[LAK on r²SCAN geometries] amorphous oxide with a metal composition of In:Ga:Zn = 3:1:1, O atom (bonded to 1 In and 2 Ga; 3.33 Å from the defect) at an O vacancy holding one H (charge -1; as H on metal; the missing O was bonded to 3 In and 1 Ga; nearest metals Ga at 1.6 Å, In at 1.8 Å, In at 2.3 Å, In at 2.7 Å and In at 3.4 Å) (remark: such values missed their lab check; a learned potential made the glass; metals trap two of the electrons, and in HSE06 such forms are almost never as stable as charge +1): ¹⁷O C_Q = 5.08 MHz
[DFT (r2SCAN)] amorphous ternary oxide containing indium and zinc in a mole ratio of 5 to 1, O atom (bonded to 3 In; 3.65 Å from the defect) at an O vacancy holding one H (charge -1; as H on metal; the missing O was bonded to 3 In; nearest metals In at 1.7 Å, In at 2.0 Å, In at 2.3 Å, In at 2.9 Å and Zn at 3.4 Å) (remark: such values missed their lab check; a learned potential made the glass; the structure isn't a minimum in HSE06; it may ionize in a larger cell; metals trap two of the electrons, and in HSE06 such forms are almost never as stable as charge +1): ¹⁷O C_Q = 3.64 MHz, EFG asymmetry parameter η = 0.73
[DFT (r2SCAN)] amorphous ternary oxide containing gallium and zinc in a mole ratio of 1 to 2, O atom (bonded to 1 Ga and 3 Zn; 3.80 Å from the defect) at an O vacancy (charge +2; the missing O was bonded to 1 Ga and 3 Zn; nearest metals Zn at 2.3 Å, Zn at 2.4 Å, Zn at 2.7 Å, Ga at 3.0 Å and Ga at 3.5 Å) (remark: such values missed their lab check; a learned potential made the glass): ¹⁷O C_Q = 2.06 MHz, EFG asymmetry parameter η = 0.24
[LAK on r²SCAN geometries] amorphous oxide with a metal composition of In:Ga:Zn = 2:1:3, O atom (bonded to 1 Ga and 2 Zn; 1.49 Å from the defect) at interstitial H (charge -1; as a hydroxyl; nearest metals Zn at 2.5 Å, Zn at 2.6 Å, Zn at 2.6 Å, Ga at 2.7 Å and In at 2.7 Å) (remark: such values missed their lab check; a learned potential made the glass; it may ionize in a larger cell; metals trap two of the electrons, and in HSE06 such forms are almost never as stable as charge +1; the sign means little, as η is near 1): ¹⁷O C_Q = -2.98 MHz
[DFT (r2SCAN)] amorphous ternary oxide containing indium and gallium in a mole ratio of 1 to 2, O atom (bonded to 1 In and 2 Ga at 1.86 to 2.20 Å), undefected host, quenched structure no. 5 (remark: such values missed their lab check; a learned potential made the glass): ¹⁷O C_Q = 4.06 MHz, EFG asymmetry parameter η = 0.44
[DFT (r2SCAN)] amorphous oxide with a metal composition of In:Ga:Zn = 4:1:1, O atom (bonded to 2 In and 2 Zn at 2.02 to 2.26 Å), undefected host, quenched structure no. 7 (remark: such values missed their lab check; a learned potential made the glass): ¹⁷O C_Q = 3.07 MHz, EFG asymmetry parameter η = 0.28
[DFT (r2SCAN)] amorphous ternary oxide containing gallium and zinc in a mole ratio of 1 to 5, O atom (of a hydroxyl; neighbours Ga at 1.85 Å (which has 4 O), Zn at 1.93 Å (4 O); H at 1.012 Å; 1.01 Å from the defect) at interstitial H (charge -1; as a hydroxyl; nearest metals Ga at 2.2 Å, Ga at 2.5 Å, Zn at 2.6 Å, Zn at 2.6 Å and Zn at 2.9 Å) (remark: such values missed their lab check; a learned potential made the glass; it may ionize in a larger cell; metals trap two of the electrons, and in HSE06 such forms are almost never as stable as charge +1): ¹⁷O C_Q = 5.01 MHz, EFG asymmetry parameter η = 0.58
[HSE06 on r²SCAN geometries] amorphous In-Ga-Zn oxide (In:Ga:Zn = 1:4:1), O atom (bonded to 1 In, 1 Ga and 1 Zn; 3.73 Å from the defect) at an O vacancy (charge 0; the missing O was bonded to 1 In and 2 Ga; nearest metals Ga at 1.8 Å, In at 1.8 Å, Ga at 2.6 Å, Ga at 3.3 Å and Ga at 3.3 Å) (remark: such values missed their lab check; a learned potential made the glass): ¹⁷O C_Q = -4.06 MHz
[LAK on r²SCAN geometries] Ga2O3 (amorphous), O atom (bonded to 3 Ga; 2.08 Å from the defect) at interstitial H (charge -1; as a hydroxyl; nearest metals Ga at 2.4 Å, Ga at 2.4 Å, Ga at 2.9 Å, Ga at 3.3 Å and Ga at 3.4 Å) (remark: such values missed their lab check; a learned potential made the glass; metals trap two of the electrons; includes a lasting rearrangement of the glass): ¹⁷O C_Q = 5.08 MHz
[LAK on r²SCAN geometries] amorphous oxide with a metal composition of In:Ga:Zn = 10:1:1, O atom (bonded to 3 In and 1 Zn; 3.85 Å from the defect) at an O vacancy (charge 0; the missing O was bonded to 3 In and 1 Zn; nearest metals In at 2.1 Å, In at 2.1 Å, Zn at 2.6 Å, In at 2.9 Å and Zn at 3.7 Å) (remark: such values missed their lab check; a learned potential made the glass): ¹⁷O C_Q = 3.15 MHz
[HSE06 on r²SCAN geometries] amorphous In-Zn oxide (In:Zn = 1:5), O atom (bonded to 4 Zn at 1.97 to 2.00 Å), defect-free, quenched sample 5 (remark: such values missed their lab check; a learned potential made the glass; the sign means little, as η is near 1): ¹⁷O C_Q = 2.18 MHz
[HSE06 on r²SCAN geometries] amorphous ternary oxide containing indium and gallium in a mole ratio of 3 to 1, O atom (bonded to 2 In and 2 Ga; 2.84 Å from the defect) at interstitial H (charge -1; as H on metal; nearest metals Ga at 1.6 Å, Ga at 2.9 Å, In at 2.9 Å, In at 3.0 Å and Ga at 3.2 Å) (remark: such values missed their lab check; a learned potential made the glass; usually not the lowest form at this charge): ¹⁷O C_Q = -2.98 MHz
[LAK on r²SCAN geometries] amorphous oxide with a metal composition of In:Ga:Zn = 3:2:1, O atom (bonded to 2 Ga and 1 Zn; 3.28 Å from the defect) at an O vacancy holding one H (charge -1; as H on metal; the missing O was bonded to 1 In, 2 Ga and 1 Zn; nearest metals Ga at 1.8 Å, In at 1.9 Å, Ga at 2.3 Å, Zn at 2.3 Å and Ga at 3.5 Å) (remark: such values missed their lab check; a learned potential made the glass; metals trap two of the electrons, and in HSE06 such forms are almost never as stable as charge +1): ¹⁷O C_Q = 3.25 MHz
[LAK on r²SCAN geometries] amorphous oxide with a metal composition of In:Ga:Zn = 1:1:4, O atom (bonded to 1 In, 1 Ga and 2 Zn; 2.89 Å from the defect) at an O vacancy (charge 0; the missing O was bonded to 1 In, 1 Ga and 2 Zn; nearest metals Ga at 1.6 Å, Zn at 1.7 Å, In at 2.1 Å, Zn at 2.6 Å and Ga at 3.3 Å) (remark: such values missed their lab check; a learned potential made the glass): ¹⁷O C_Q = -1.88 MHz
[LAK on r²SCAN geometries] amorphous ternary oxide containing gallium and zinc in a mole ratio of 1 to 1, O atom (bonded to 2 Ga and 1 Zn; 2.45 Å from the defect) at an O vacancy holding two H (charge +2; as one H on metal and a hydroxyl; the missing O was bonded to 2 Ga and 1 Zn; nearest metals Ga at 1.7 Å, Ga at 1.9 Å, Zn at 2.3 Å, Zn at 2.7 Å and Ga at 3.4 Å) (remark: such values missed their lab check; a learned potential made the glass): ¹⁷O C_Q = 4.51 MHz
[HSE06 on r²SCAN geometries] amorphous ternary oxide containing indium and zinc in a mole ratio of 2 to 1, O atom (bonded to 2 In and 1 Zn at 1.93 to 2.14 Å), undefected host, quenched structure no. 4 (remark: such values missed their lab check; a learned potential made the glass): ¹⁷O C_Q = 6.03 MHz
[DFT (r2SCAN)] amorphous ternary oxide containing indium and zinc in a mole ratio of 1 to 2, O atom (bonded to 4 Zn at 1.92 to 1.98 Å), undefected host, quenched structure no. 3 (remark: such values missed their lab check; a learned potential made the glass): ¹⁷O C_Q = -3.37 MHz, EFG asymmetry parameter η = 0.52
[DFT (r2SCAN)] amorphous In-Ga-Zn oxide (In:Ga:Zn = 1:3:6), O atom (bonded to 2 In and 2 Zn at 1.99 to 2.16 Å), defect-free, quenched sample 8 (remark: such values missed their lab check; a learned potential made the glass): ¹⁷O C_Q = -1.75 MHz, EFG asymmetry parameter η = 0.41
[HSE06 on r²SCAN geometries] amorphous ternary oxide containing indium and gallium in a mole ratio of 2 to 1, O atom (bonded to 3 In and 1 Ga; 2.69 Å from the defect) at an O vacancy holding one H (charge -1; as H on metal; the missing O was bonded to 2 In and 2 Ga; nearest metals In at 1.9 Å, Ga at 2.1 Å, In at 2.2 Å, Ga at 2.3 Å and Ga at 3.4 Å) (remark: such values missed their lab check; a learned potential made the glass; it may ionize in a larger cell; metals trap two of the electrons, and in HSE06 such forms are almost never as stable as charge +1; includes a lasting rearrangement of the glass): ¹⁷O C_Q = 1.60 MHz
[LAK on r²SCAN geometries] amorphous oxide with a metal composition of In:Ga:Zn = 1:1:2, O atom (of a hydroxyl; neighbours Zn at 1.99 Å (which has 4 O), In at 2.27 Å (6 O), In at 2.36 Å (6 O); H at 0.967 Å; 0.97 Å from the defect) at interstitial H (charge +1; as a hydroxyl; nearest metals Zn at 2.4 Å, In at 2.6 Å, In at 2.7 Å, Zn at 2.9 Å and Zn at 3.0 Å) (remark: such values missed their lab check; a learned potential made the glass): ¹⁷O C_Q = -7.14 MHz, EFG asymmetry parameter η = 0.20
[DFT (r2SCAN)] amorphous InGaZnO4 (cooled at 3 K/ps), O atom (bonded to 1 In and 2 Ga; 2.75 Å from the defect) at interstitial H (charge -1; as a hydroxyl; nearest metals Ga at 2.3 Å, Zn at 2.4 Å, Zn at 2.5 Å, Zn at 2.6 Å and In at 2.6 Å) (remark: such values missed their lab check; a learned potential made the glass; it may ionize in a larger cell; metals trap two of the electrons, and in HSE06 such forms are almost never as stable as charge +1): ¹⁷O C_Q = 5.28 MHz, EFG asymmetry parameter η = 0.59
[HSE06 on r²SCAN geometries] In2O3 (amorphous), O atom (bonded to 4 In; 2.91 Å from the defect) at interstitial H (charge -1; as a hydroxyl; nearest metals In at 2.6 Å, In at 2.7 Å, In at 2.7 Å, In at 2.8 Å and In at 2.9 Å) (remark: such values missed their lab check; a learned potential made the glass; it may ionize in a larger cell; metals trap two of the electrons, and in HSE06 such forms are almost never as stable as charge +1; includes a lasting rearrangement of the glass): ¹⁷O C_Q = -2.89 MHz
[HSE06 on r²SCAN geometries] amorphous In-Ga-Zn oxide (In:Ga:Zn = 5:1:6), O atom (bonded to 2 In and 2 Zn; 3.46 Å from the defect) at an O vacancy with one H 3.3 Å away (charge -1; as H on metal; the missing O was bonded to 2 In and 2 Zn; the metals nearest to the vacant site are In at 1.6 Å, Zn at 1.8 Å, Zn at 2.0 Å, Zn at 2.3 Å and Zn at 3.6 Å) (remark: such values missed their lab check; a learned potential made the glass; it may ionize in a larger cell; metals trap two of the electrons, and in HSE06 such forms are almost never as stable as charge +1): ¹⁷O C_Q = 3.86 MHz
[LAK on r²SCAN geometries] amorphous oxide with a metal composition of In:Ga:Zn = 2:3:1, O atom (bonded to 1 In, 1 Ga and 1 Zn; 2.60 Å from the defect) at interstitial H (charge +1; as a hydroxyl; nearest metals Ga at 2.6 Å, Ga at 2.6 Å, In at 2.7 Å, Zn at 2.8 Å and Ga at 2.8 Å) (remark: such values missed their lab check; a learned potential made the glass; includes a lasting rearrangement of the glass): ¹⁷O C_Q = 3.91 MHz